- manganese tetrathiomolybdate (No. 10): DFT (r2SCAN) (remark: doubtful: it includes the strain energy of another functional's geometry) energy of mixing from MnS2 and MoS2 in the R-3m structure 56.37 meV/atom